First-principles data

With r2SCAN, we obtain for an O atom (bonded to 3 In and 1 Ga at 1.91 to 2.63 Å) in amorphous In-Ga oxide (In:Ga = 2:1) (defect-free, quenched sample 8) (remark: such values missed their lab check; a learned potential made the glass) a NQCC C_Q for ¹⁷O of 3.57 MHz and an asymmetry η$_Q$ of the quadrupole coupling tensor of 0.54.
With HSE06 on r²SCAN geometries, we obtain for an O atom (bonded to 1 In and 2 Ga; 3.88 Å from the defect) at interstitial H (charge -1; as a hydroxyl; nearest metals In at 2.5 Å, In at 2.5 Å, In at 2.5 Å, Ga at 2.9 Å and Ga at 3.1 Å) in amorphous In-Ga oxide (In:Ga = 1:2) (remark: such values missed their lab check; a learned potential made the glass; metals trap two of the electrons, and in HSE06 such forms are almost never as stable as charge +1; includes a lasting rearrangement of the glass) a NQCC C_Q for ¹⁷O of 3.87 MHz.
With r2SCAN, we obtain for an O atom (bonded to 3 Ga at 1.82 to 1.99 Å) (the lower in coupling of 2 such) in am-Ga$_2$O$_3$ (non-defective cell, melt-quench realization 8) (remark: such values missed their lab check; a learned potential made the glass) a NQCC C_Q for ¹⁷O of 5.09 MHz and an asymmetry η$_Q$ of the quadrupole coupling tensor of 0.17.
With HSE06 on r²SCAN geometries, we obtain for an O atom (bonded to 1 In and 2 Zn; 3.43 Å from the defect) at an O vacancy (charge +2; the missing O was bonded to 1 In and 3 Zn; nearest metals In at 1.9 Å, Zn at 2.2 Å, Zn at 2.6 Å, Zn at 3.0 Å and Zn at 3.3 Å) in amorphous In-Zn oxide (In:Zn = 1:1) (remark: such values missed their lab check; a learned potential made the glass; includes a lasting rearrangement of the glass) a NQCC C_Q for ¹⁷O of 3.94 MHz.
With HSE06 on r²SCAN geometries, we obtain for an O atom (neighbours Ga at 1.88 Å (which has 4 O), In at 2.06 Å (5 O), In at 2.30 Å (6 O); 2.24 Å from the defect) at an O vacancy (charge +2; the missing O was bonded to 2 In and 1 Ga; nearest metals Ga at 2.0 Å, In at 2.2 Å, In at 2.5 Å, Ga at 3.3 Å and Zn at 3.6 Å) in amorphous In-Ga-Zn oxide (In:Ga:Zn = 2:1:2) (remark: such values missed their lab check; a learned potential made the glass; includes a lasting rearrangement of the glass) a NQCC C_Q for ¹⁷O of 2.69 MHz and an asymmetry η$_Q$ of the quadrupole coupling tensor of 0.32.
Calculations on an O atom (bonded to 2 In and 2 Zn; 2.76 Å from the defect) at an O vacancy holding two H (charge +2; as one H on metal and a hydroxyl; the missing O was bonded to 2 In and 2 Zn; nearest metals Zn at 2.2 Å, In at 2.2 Å, Zn at 2.3 Å, In at 2.6 Å and In at 2.9 Å) in a-InZnO (In:Zn = 2:1) with HSE06 on r²SCAN geometries (remark: such values missed their lab check; a learned potential made the glass; includes a lasting rearrangement of the glass) yield a NQCC C_Q for ¹⁷O of -3.16 MHz.
With r2SCAN, we obtain for an O atom (bonded to 2 Ga and 1 Zn; 2.91 Å from the defect) (the lower in coupling of 2 such) at an O vacancy with two H 3.4 and 5.8 Å away (charge +2; as one H on metal and a hydroxyl; the missing O was bonded to 2 Ga and 1 Zn; the metals nearest to the vacant site are Ga at 1.7 Å, Ga at 2.0 Å, Zn at 2.2 Å, Ga at 3.3 Å and Zn at 3.4 Å) in a-GaZnO (Ga:Zn = 2:1) (remark: such values missed their lab check; a learned potential made the glass; includes a lasting rearrangement of the glass) a NQCC C_Q for ¹⁷O of 4.85 MHz and an asymmetry η$_Q$ of the quadrupole coupling tensor of 0.38.
Calculations on an O atom (bonded to 3 In; 3.16 Å from the defect) at an O vacancy holding one H (charge +1; as H on metal; the missing O was bonded to 4 In; nearest metals In at 2.1 Å, In at 2.2 Å, In at 2.3 Å, In at 2.8 Å and In at 3.8 Å) in amorphous In-Ga-Zn oxide (In:Ga:Zn = 4:1:1) with HSE06 on r²SCAN geometries (remark: such values missed their lab check; a learned potential made the glass) yield a NQCC C_Q for ¹⁷O of 5.56 MHz.
Calculations on an O atom (bonded to 4 Zn; 3.96 Å from the defect) at interstitial H (charge -1; as a hydroxyl; nearest metals Ga at 2.4 Å, Zn at 2.6 Å, Zn at 2.7 Å, Zn at 2.8 Å and Zn at 2.8 Å) in a-GaZnO (Ga:Zn = 1:5) with r2SCAN (remark: such values missed their lab check; a learned potential made the glass; metals trap two of the electrons, and in HSE06 such forms are almost never as stable as charge +1; includes a lasting rearrangement of the glass) yield a NQCC C_Q for ¹⁷O of 1.84 MHz and an asymmetry η$_Q$ of the quadrupole coupling tensor of 0.69.
Calculations on an O atom (bonded to 2 In and 1 Ga at 1.81 to 2.15 Å) in a-InGaO (In:Ga = 1:5) (non-defective cell, melt-quench realization 5) with r2SCAN (remark: such values missed their lab check; a learned potential made the glass; the sign means little, as η is near 1) yield a NQCC C_Q for ¹⁷O of 3.85 MHz and an asymmetry η$_Q$ of the quadrupole coupling tensor of 0.97.
Calculations on an O atom (bonded to 1 Ga and 2 Zn at 1.80 to 1.96 Å) (the higher in coupling of 2 such) in a-GaZnO (Ga:Zn = 1:1) (non-defective cell, melt-quench realization 7) with HSE06 on r²SCAN geometries (remark: such values missed their lab check; a learned potential made the glass) yield a NQCC C_Q for ¹⁷O of 5.83 MHz.
With HSE06 on r²SCAN geometries, we obtain for an O atom (bonded to 2 In and 2 Zn; 3.19 Å from the defect) at interstitial H (charge -1; as H on metal; nearest metals In at 1.9 Å, In at 2.0 Å, Zn at 2.8 Å, In at 2.9 Å and Zn at 3.1 Å) in a-InZnO (In:Zn = 1:2) (remark: such values missed their lab check; a learned potential made the glass; usually not the lowest form at this charge) a NQCC C_Q for ¹⁷O of 5.15 MHz.